{"compound": "reaction Co(tmeda)Cl2(g) + 2 SiH3N(CH3)2(g) → CoSi2(s) + tmeda(g) + 2 HN(CH3)2(g) + H2(g) + 2 HCl(g)", "system": "tmeda: tetramethylethylenediamine", "method": "optB88-vdW//rev-vdW-DF2", "remark": "this method missed its lab check, putting depositions too far uphill", "reaction energy (electronic) [eV]": 0.02, "free energy change of the reaction at 200 °C, 1 bar of each gas [eV]": -1.68, "free energy change of the reaction at 300 °C, 1 bar of each gas [eV]": -2.03, "free energy change of the reaction at 400 °C, 1 bar of each gas [eV]": -2.37}
{"compound": "reaction 2 NiCp(NO)(g) + 2 SiHCl3(g) + H2(g) → Ni2Si(s) + SiCl4(g) + 2 CpH(g) + 2 NO(g) + 2 HCl(g)", "method": "r2SCAN+rVV10//rev-vdW-DF2", "remark": "this method missed its lab check, putting depositions too far uphill", "reaction energy (electronic) [eV]": 1.62, "free energy change of the reaction at 200 °C, 1 bar of each gas [eV]": 0.18, "free energy change of the reaction at 300 °C, 1 bar of each gas [eV]": -0.12, "free energy change of the reaction at 400 °C, 1 bar of each gas [eV]": -0.42}
{"compound": "overall reaction Mo(C6H6)2 (g) → Mo (s) + 2 C6H6 (g)", "method": "rev-vdW-DF2", "remark": "this method missed its lab check, putting depositions too far uphill", "reaction energy (electronic) [eV]": -1.50, "free energy change of the reaction at 200 °C, 1 bar of each gas [eV]": -2.27, "free energy change of the reaction at 300 °C, 1 bar of each gas [eV]": -2.43, "free energy change of the reaction at 400 °C, 1 bar of each gas [eV]": -2.59}
{"compound": "reaction 5 Al(C2H5)3(g) + 2 Ni(CH2CHCH2)2(g) → Ni2Al3(s) + 2 Al(CH2CHCH2)(C2H5)2(g) + 11 C2H4(g) + 3 C2H2(g) + 15/2 H2(g)", "method": "RPBE//rev-vdW-DF2", "remark": "this method missed its lab check, putting depositions too far uphill", "reaction energy (electronic) [eV]": 10.88, "free energy change of the reaction at 200 °C, 1 bar of each gas [eV]": -1.43, "free energy change of the reaction at 300 °C, 1 bar of each gas [eV]": -3.56, "free energy change of the reaction at 400 °C, 1 bar of each gas [eV]": -5.69}
{"compound": "reaction Ru(CH3)Cp(CO)2(g) + 3 N2H4(g) → Ru(s) + 6 HCN(g) + 2 CO(g) + 7 H2(g)", "method": "rev-vdW-DF2", "remark": "this method missed its lab check, putting depositions too far uphill", "reaction energy (electronic) [eV]": 8.53, "free energy change of the reaction at 200 °C, 1 bar of each gas [eV]": -0.78, "free energy change of the reaction at 300 °C, 1 bar of each gas [eV]": -2.31, "free energy change of the reaction at 400 °C, 1 bar of each gas [eV]": -3.85}
{"compound": "reaction Ti(CH3)2Cp2(g) + Si2H6(g) → TiSi2(s) + 2 CpH(g) + C2H4(g) + 3 H2(g)", "method": "optB88-vdW//rev-vdW-DF2", "remark": "this method missed its lab check, putting depositions too far uphill", "reaction energy (electronic) [eV]": 1.16, "free energy change of the reaction at 200 °C, 1 bar of each gas [eV]": -1.44, "free energy change of the reaction at 300 °C, 1 bar of each gas [eV]": -1.94, "free energy change of the reaction at 400 °C, 1 bar of each gas [eV]": -2.43}
{"compound": "reaction MoO2Br2(g) + 5 SiH3N(CH3)2(g) → MoSi2(s) + 5 CH3NCH2(g) + SiBr2(g) + 2 SiO(g) + 10 H2(g)", "method": "r2SCAN+rVV10//rev-vdW-DF2", "remark": "this method missed its lab check, putting depositions too far uphill", "reaction energy (electronic) [eV]": 10.37, "free energy change of the reaction at 200 °C, 1 bar of each gas [eV]": 1.87, "free energy change of the reaction at 300 °C, 1 bar of each gas [eV]": 0.36, "free energy change of the reaction at 400 °C, 1 bar of each gas [eV]": -1.16}
{"compound": "reaction 15 Ni2Si(s) + Ni(iPr-dad)2(g) → Ni31Si12(s) + Si3N4(s) + 8 C(s) + 8 CH4(g)", "system": "iPr-dad: 1,4-diisopropyl-1,4-diazabutadiene", "method": "optB88-vdW//rev-vdW-DF2", "remark": "this method missed its lab check, putting depositions too far uphill", "reaction energy (electronic) [eV]": -10.22, "free energy change of the reaction at 200 °C, 1 bar of each gas [eV]": -15.02, "free energy change of the reaction at 300 °C, 1 bar of each gas [eV]": -15.88, "free energy change of the reaction at 400 °C, 1 bar of each gas [eV]": -16.72}
{"compound": "the reaction Ir(CH2CHCH2)3(g) + 9 HCOOH(g) → Ir(s) + 18 CO(g) + 33/2 H2(g)", "method": "rev-vdW-DF2", "remark": "this method missed its lab check, putting depositions too far uphill", "reaction energy (electronic) [eV]": 21.06, "free energy change of the reaction at 200 °C, 1 bar of each gas [eV]": 0.87, "free energy change of the reaction at 300 °C, 1 bar of each gas [eV]": -2.47, "free energy change of the reaction at 400 °C, 1 bar of each gas [eV]": -5.85}
{"compound": "reaction 7/3 AlH3(N(CH3)3)(g) + 1/3 [CuI]3(g) → CuAl2(s) + 1/3 AlI3(g) + 7/3 N(CH3)3(g) + 7/2 H2(g)", "method": "rev-vdW-DF2", "remark": "this method missed its lab check, putting depositions too far uphill", "reaction energy (electronic) [eV]": -1.25, "free energy change of the reaction at 200 °C, 1 bar of each gas [eV]": -3.31, "free energy change of the reaction at 300 °C, 1 bar of each gas [eV]": -3.71, "free energy change of the reaction at 400 °C, 1 bar of each gas [eV]": -4.12}
{"compound": "the reaction Rh(EtCp)(chd)(g) + 9/4 CH3CH2OH(g) → Rh(s) + 9/4 CH2CO(g) + 13/2 C2H4(g)", "system": "chd: 1,3-cyclohexadiene", "method": "r2SCAN+rVV10//rev-vdW-DF2", "remark": "this method missed its lab check, putting depositions too far uphill", "reaction energy (electronic) [eV]": 7.11, "free energy change of the reaction at 200 °C, 1 bar of each gas [eV]": 1.91, "free energy change of the reaction at 300 °C, 1 bar of each gas [eV]": 0.96, "free energy change of the reaction at 400 °C, 1 bar of each gas [eV]": 0.03}
{"compound": "the reaction Ru(C6H6)(chd)(g) + 2 SiHCl3(g) → RuSi(s) + 2 C6H6(g) + SiCl4(g) + H2(g) + 2 HCl(g)", "system": "chd: 1,3-cyclohexadiene", "method": "rev-vdW-DF2", "remark": "this method missed its lab check, putting depositions too far uphill", "reaction energy (electronic) [eV]": -0.75, "free energy change of the reaction at 200 °C, 1 bar of each gas [eV]": -2.82, "free energy change of the reaction at 300 °C, 1 bar of each gas [eV]": -3.19, "free energy change of the reaction at 400 °C, 1 bar of each gas [eV]": -3.57}